1. Bi1 Sb1 Se1 Te2 (C2/m), two-dimensional crystal, 2 layers: MACE-MPA-0+D3(BJ) (machine-learned potential) cleavage energy 0.43 J/m^2
2. ScAlSb2 (R3m), (11-20) surface, 6.7 Å film: PET-OMAD-S (machine-learned potential) (remark: doubtful: the cell's symmetry or starting geometry may have kept it from a lower structure) γ$_{surf}$ 0.61 J/m^2
3. Au2 Ca2 Pb1(100) surface (P4/mbm), 7.9 Å film: PBEsol+D3(BJ) (remark: doubtful) density of states within about 0.2 eV of the Fermi energy 0.587 states/eV per atom
4. rhombohedral Ca$_3$SiO$_5$ (R3m), nitrogen substituting for oxygen (site 6 of 9), 1 in 15: LDA net spin magnetisation per cell 1 μB, maximum local spin moment 0.441 μB
5. 2H-SnS2 (P-3m1): r²SCAN+D3(BJ) (remark: doubtful: it includes the strain energy of another functional's geometry) formation enthalpy -0.58 eV/atom [measured: formation enthalpy -153.6 kJ/mol (hexagonal, 298.15 K)]
6. S4 Te2 W3, two-dimensional crystal: HSEsol ionisation energy 5.47 eV
7. TaNiAl2 (I-4m2), (100) surface, 3.8 Å film: LDA average nearest-neighbor distance ⟨d$_{NN}$⟩ 2.490 angstrom, film thickness (nucleus to nucleus) 2.798 angstrom, shortest interatomic distance 2.457 angstrom
8. wurtzite CdS: PBEsol+D3(BJ) formation enthalpy -0.69 eV/atom [measured: formation enthalpy -149.4 kJ/mol (hexagonal, 298 K)]
9. As1 I6 Sb1 (R3): r²SCAN+D3(BJ) average volume per atom 39.6 A^3/atom
10. wurtzite ZnS(11$\bar{2}$0) surface (P6$_3$mc), 5.7 Å film: PBE EA 3.36 eV [measured: ZnS (zincblende, F-43m): electron affinity 3.9 eV]
11. TiSiO4 (P2), Al substituting for Si (site 2 of 2), 1 in 6: PBE net spin magnetisation per cell 1 μB, maximum local spin moment 0.090 μB
12. rhombohedral K$_2$Sn$_2$O$_3$ (R$\bar{3}$m): PBE0@PBE calculated bandgap 2.35 eV
13. Al6 As1 P2 Sb3(010) surface (Cm), 18.6 Å film: PBE0@PBE ionisation energy 5.42 eV
14. Al1 B3 P4 (P$\bar{4}$3m): PBEsol density 2.782 g/cm^3, average nearest-neighbor distance ⟨d$_{NN}$⟩ 2.050 angstrom, lattice parameter a 4.783 angstrom, mean B–neighbor distance (4 nearest neighbors) 2.024 angstrom, mean Al–neighbor distance (4 nearest neighbors) 2.227 angstrom
15. Hf1 Se1 Te1 (P3m1), two-dimensional crystal, 3 layers: LDA density of states within about 0.2 eV of the Fermi energy 0.227 states/eV per atom
16. Ga3AlO6 (R3), Hg substituting for Ga (site 1 of 3), 1 in 12: PBEsol net spin magnetisation per cell 1 μB, maximum local spin moment 0.176 μB